Bi5 Cs1 S8 (No. 12) was studied in r2SCAN+rVV10, where its bulk over shear modulus equals 2.23, its longitudinal sound speed equals 3.07 km/s, its transverse sound speed equals 1.63 km/s, its mean sound speed equals 1.82 km/s, its Debye temperature equals 177 K and its minimum lattice thermal conductivity equals 0.38 W/(m K).
F7 Fe6 O5 (No. 1) was studied in HSE06, where its theoretical band gap equals 1.8 eV.
Ag1 Ga1 Sr3 (No. 63) was studied in r2SCAN+rVV10, where its mean Bader basin volume (Sr) equals 26.4 Å³, its mean Bader basin volume (Ag) equals 43.2 Å³ and its mean Bader basin volume (Ga) equals 45.8 Å³.
quadruple perovskite CaCu₃Ru₄O₁₂ was studied in r2SCAN, where its mean Bader basin volume (Ca) equals 11.0 Å³, its mean Bader basin volume (Cu) equals 9.3 Å³, its mean Bader basin volume (Ru) equals 10.6 Å³ and its mean Bader basin volume (O) equals 10.2 Å³.
C14H16N2O2S4 (P21/c) was studied in HSE06, where its theoretical least direct gap equals 2.80 eV and its theoretical band gap with spin-orbit coupling equals 2.76 eV.
Within r2SCAN+rVV10 shifted to the HSE06 gap, Na3 Nd1 Se6 Tm2 (No. 12) (remark: 4f levels left out) is found to have an onset of direct absorption at 1 per μm of 3.51 eV, a theoretical onset above band gap of 0.89 eV, an onset of direct absorption at 10 per μm of 3.64 eV, a direct absorption at 589 nm of 0.00 per μm and an efficiency of an ideal solar cell 0.5 μm thick by direct absorption of 1.1 %.
Within r2SCAN, B4 Sc1 Zr1 (No. 191) is found to have a bulk modulus of 218 GPa.
Within r2SCAN, As1 Ca1 Pt5 (No. 123) is found to have a mean Bader basin volume (Ca) of 10.4 Å³, a mean Bader basin volume (Pt) of 18.9 Å³ and a mean Bader basin volume (As) of 12.5 Å³.